First-principles data

When the band of the skeletal bend at Al bonded to six O (mixed with the Hf-O stretch of O bonded to three Al and Hf; antisymmetric Al-O stretch of O bonded to three Al and Hf; one mode per cell) at the reacting site after the step HfCl4 → HfCl3* + Cl* on bare α-Al2O3(0001) (1.4 nm² cell) is calculated with DFT-PBEsol (remark: not checked against measurements; the product may have lower forms; rough, from few k-points), the I_IR per cell (in-plane, x + y) is 230 km/mol. When Sn on Ge's site next to interstitial H in diamond-cubic Ge (Fd-3m) (net spin 0 μB at charge +1 and 1 μB at charge 0, in a metastable form at charge +1) is calculated with DD-r²SCAN + one-dimensional multiphonon theory with HSE06 coupling (remark: one charge is never the lowest (negative U); the pair isn't bound at some charges; one charge would lose its carrier to a band; the carrier changes its orbital on the way; such values missed their lab check badly, and real capture can be far faster), the hole capture cross-section σ_p at 300 K via direct multiphonon emission, defect charge q = 0 before capture is 2.2e-16 cm². When a vacancy of O in monoclinic HfO2 (P21/c) (charge -2, spin 1, on the O site with 4 Hf at a mean 2.20 Å, about C1 symmetry, nucleus: Hf with 7 O at 2.06 to 2.24 Å, 3.42 Å from the atom with the most spin) is calculated with DD-PBE0 on HSE06 geometries (remark: hardly checked against measurements for such a metal; the ground state is unsure; the orbital term is left out, and may be large; the isotropic part lacks core polarization), the ¹⁷⁷Hf isotropic hyperfine parameter a_iso is 11.5 MHz and the ¹⁷⁷Hf anisotropic hyperfine parameter b (A∥ = a + 2b) is -0.43 MHz. When gaseous YH(vinyl)2 (name: hydridodivinylyttrium) is calculated with PBE0-D3(BJ)//ωB97X-D3(BJ) (remark: not checked against measurements), the ionisation energy (vertical) is 8.54 eV, the adiabatic IE with rearrangement upon ionization is 5.22 eV, the E(neutral) − E(anion) with both at the neutral equilibrium geometry is 0.35 eV, the adiabatic electron affinity is 0.57 eV and the vertical detachment energy (VDE) of the anion is 0.74 eV.